{"compound": "manganese(II) oxide", "system": "film, in (110) orientation,, thickness ~9 Å, Fe replacing the outermost Mn atoms", "method": "PBE", "mean distance to the nearest neighbour [Å]": 2.088, "height between the outermost atoms [Å]": 7.353, "distance from a replaced site to the nearest atom of the rest of the film [Å]": 2.070}
{"compound": "ScAsSe2Te", "space_group": "R3m", "system": "sheet, 3 layers", "method": "PBE+D3(BJ)", "mean distance to the nearest neighbour [Å]": 2.715, "height between the outermost atoms [Å]": 25.19, "mean spacing of the layers [Å]": 9.374}
{"compound": "GaAlO3", "space_group": "R-3", "system": "(0001) surface, 4.5 Å film", "method": "PBE", "mean distance to the nearest neighbour [Å]": 1.826, "distance between the film's outermost nuclei [Å]": 2.799, "shortest distance between two atoms [Å]": 1.803}
{"compound": "Co₂PtPd", "space_group": "Pmmm, #47", "system": "(1 1 0) slab, 4.4 Å thick film", "method": "PBE", "mean distance to the nearest neighbour [Å]": 2.522, "distance between the film's outermost nuclei [Å]": 2.290, "shortest distance between two atoms [Å]": 2.463}
{"compound": "Zr2N", "space_group": "P42/mnm", "system": "(001) surface, 8.2 Å film", "method": "PBEsol", "mean distance to the nearest neighbour [Å]": 2.160, "distance between the film's outermost nuclei [Å]": 6.336, "shortest distance between two atoms [Å]": 2.072}
{"compound": "bcc niobium", "system": "(1 1 0) slab, 4.7 Å thick film", "method": "PBE", "mean distance to the nearest neighbour [Å]": 2.699, "distance between the film's outermost nuclei [Å]": 2.135, "shortest distance between two atoms [Å]": 2.699}
{"compound": "wurtzite cadmium sulfide", "space_group": "P6₃mc, #186", "system": "(10-10) slab, 3.6 Å thick film", "method": "PBEsol", "mean distance to the nearest neighbour [Å]": 2.436, "distance between the film's outermost nuclei [Å]": 1.718, "shortest distance between two atoms [Å]": 2.436}
{"compound": "C49 hafnium disilicide", "system": "(1 0 0) slab, 7.3 Å thick film", "method": "PBEsol", "mean distance to the nearest neighbour [Å]": 2.506, "distance between the film's outermost nuclei [Å]": 6.022, "shortest distance between two atoms [Å]": 2.342}
{"compound": "Bi2Sb2S3Te3", "space_group": "Cm", "system": "sheet, 2 layers", "method": "PBE+D3(BJ)", "mean distance to the nearest neighbour [Å]": 2.821, "height between the outermost atoms [Å]": 16.97, "mean spacing of the layers [Å]": 9.701}
{"compound": "CdAl₂", "system": "film, in (100) orientation,, thickness ≈ 7 Å, indexed as {110} in the underlying cubic cell, Zn substituted for the outermost Cd", "method": "PBEsol", "mean distance to the nearest neighbour [Å]": 2.729, "height between the outermost atoms [Å]": 5.390, "distance from a replaced site to the nearest atom of the rest of the film [Å]": 2.683}
{"compound": "TaAsP", "space_group": "C2/m, #12", "system": "(1 0 0) slab, 8.0 Å thick film", "method": "r²SCAN", "mean distance to the nearest neighbour [Å]": 2.502, "distance between the film's outermost nuclei [Å]": 6.981, "shortest distance between two atoms [Å]": 2.360}
{"compound": "MnTe2", "space_group": "Pa-3", "system": "(001) surface, 9.6 Å film", "method": "PBE", "mean distance to the nearest neighbour [Å]": 2.705, "distance between the film's outermost nuclei [Å]": 8.626, "shortest distance between two atoms [Å]": 2.684}
{"compound": "ordered HfSe₁.₅S₁.₅", "space_group": "Pm, #6", "system": "isolated sheet, 1-layer slab", "method": "PBE+D3(BJ)", "mean distance to the nearest neighbour [Å]": 2.450, "height between the outermost atoms [Å]": 6.135, "lattice constant a [Å]": 3.647, "lattice constant b [Å]": 5.216}
{"compound": "InAl₆", "system": "film, in (100) orientation,, thickness ≈ 14 Å, indexed as {221} in the underlying cubic cell, Ga substituted for the outermost Al", "method": "PBEsol", "mean distance to the nearest neighbour [Å]": 2.788, "height between the outermost atoms [Å]": 13.66, "distance from a replaced site to the nearest atom of the rest of the film [Å]": 2.719}
{"compound": "AuCrO2", "space_group": "R-3m", "system": "(11-20) surface, 7.6 Å film", "method": "PBE", "mean distance to the nearest neighbour [Å]": 1.986, "distance between the film's outermost nuclei [Å]": 5.965, "shortest distance between two atoms [Å]": 1.908}
{"compound": "SrMn₂As₂", "space_group": "P-3m1, #164", "system": "(11-20) slab, 7.9 Å thick film", "method": "PBEsol", "remark": "not the ground state", "mean distance to the nearest neighbour [Å]": 2.499, "distance between the film's outermost nuclei [Å]": 6.329, "shortest distance between two atoms [Å]": 2.359}
{"compound": "ordered GeS₀.₂₅Te₀.₂₅Se₀.₅", "system": "isolated sheet", "method": "PBEsol", "mean distance to the nearest neighbour [Å]": 2.511, "height between the outermost atoms [Å]": 2.937, "lattice constant a [Å]": 7.912, "lattice constant b [Å]": 8.229, "mean distance from Se to its 3 nearest neighbours [Å]": 2.602, "mean distance from Te to its 3 nearest neighbours [Å]": 2.787}
{"compound": "PdAuSn₈", "space_group": "C222, #21", "system": "(0 1 0) slab, 17.7 Å thick film", "method": "PBE", "mean distance to the nearest neighbour [Å]": 2.819, "distance between the film's outermost nuclei [Å]": 14.52, "shortest distance between two atoms [Å]": 2.774}
{"compound": "silver selenide", "space_group": "P2₁2₁2₁, #19", "system": "(0 0 1) slab, 7.7 Å thick film", "method": "PBE", "mean distance to the nearest neighbour [Å]": 2.564, "distance between the film's outermost nuclei [Å]": 6.594, "shortest distance between two atoms [Å]": 2.530}
{"compound": "delafossite PtCoO₂", "system": "(11-20) slab, 7.1 Å thick film", "method": "PBE", "mean distance to the nearest neighbour [Å]": 1.909, "distance between the film's outermost nuclei [Å]": 5.675, "shortest distance between two atoms [Å]": 1.861}
{"compound": "In₂NP", "space_group": "P3m1, #156", "system": "(11-20) slab, 7.8 Å thick film", "method": "PBE", "mean distance to the nearest neighbour [Å]": 2.230, "distance between the film's outermost nuclei [Å]": 6.954, "shortest distance between two atoms [Å]": 2.084}
{"compound": "ordered Mg₀.₅Hg₀.₅S", "space_group": "P4/mmm, #123", "system": "(1 1 0) slab, 10.9 Å thick film", "method": "PBE", "mean distance to the nearest neighbour [Å]": 2.637, "distance between the film's outermost nuclei [Å]": 8.527, "shortest distance between two atoms [Å]": 2.512}
{"compound": "Ge₃C", "space_group": "P3m1, #156", "system": "(11-20) slab, 7.1 Å thick film", "method": "LDA", "mean distance to the nearest neighbour [Å]": 2.062, "distance between the film's outermost nuclei [Å]": 6.813, "shortest distance between two atoms [Å]": 1.892}
{"compound": "ordered Sn₀.₅Si₀.₅O₂", "space_group": "Cmmm, #65", "system": "(0 1 0) slab, 13.0 Å thick film", "method": "PBE", "mean distance to the nearest neighbour [Å]": 1.864, "distance between the film's outermost nuclei [Å]": 12.24, "shortest distance between two atoms [Å]": 1.760}
{"compound": "ordered PtGe₀.₅Si₀.₅", "space_group": "Pmma, #51", "system": "(1 0 0) slab, 9.9 Å thick film", "method": "PBE", "mean distance to the nearest neighbour [Å]": 2.469, "distance between the film's outermost nuclei [Å]": 7.761, "shortest distance between two atoms [Å]": 2.422}
{"compound": "Pt2Si", "space_group": "I4/mmm", "system": "(100) surface, 6.0 Å film", "method": "PBE", "mean distance to the nearest neighbour [Å]": 2.439, "distance between the film's outermost nuclei [Å]": 3.932, "shortest distance between two atoms [Å]": 2.429}
{"compound": "ordered ZnS₀.₅Te₀.₅", "space_group": "R3m, #160", "system": "(11-20) slab, 6.1 Å thick film", "method": "PBEsol", "mean distance to the nearest neighbour [Å]": 2.352, "distance between the film's outermost nuclei [Å]": 4.689, "shortest distance between two atoms [Å]": 2.249}
{"compound": "D022 CrNi₃", "system": "(1 0 0) slab, 5.2 Å thick film", "method": "PBEsol", "remark": "not the ground state", "mean distance to the nearest neighbour [Å]": 2.408, "distance between the film's outermost nuclei [Å]": 3.479, "shortest distance between two atoms [Å]": 2.390}
{"compound": "zirconium disulfide", "space_group": "P2₁/c, #14", "system": "(0 0 1) slab, 9.3 Å thick film", "method": "PBEsol", "mean distance to the nearest neighbour [Å]": 2.451, "distance between the film's outermost nuclei [Å]": 8.719, "shortest distance between two atoms [Å]": 2.355}
{"compound": "copper", "system": "film, in (001) orientation,, thickness ~7 Å, Al replacing the outermost Cu atoms", "method": "PBEsol", "mean distance to the nearest neighbour [Å]": 2.530, "height between the outermost atoms [Å]": 5.668, "distance from a replaced site to the nearest atom of the rest of the film [Å]": 2.623}
{"compound": "TiPtSi₂", "space_group": "Pmn2₁, #31", "system": "(1 0 0) slab, 6.0 Å thick film", "method": "PBEsol", "mean distance to the nearest neighbour [Å]": 2.487, "distance between the film's outermost nuclei [Å]": 4.281, "shortest distance between two atoms [Å]": 2.413}
{"compound": "ordered AlP₀.₅Sb₀.₅", "space_group": "R3m, #160", "system": "(11-20) slab, 6.2 Å thick film", "method": "PBEsol", "mean distance to the nearest neighbour [Å]": 2.426, "distance between the film's outermost nuclei [Å]": 4.926, "shortest distance between two atoms [Å]": 2.321}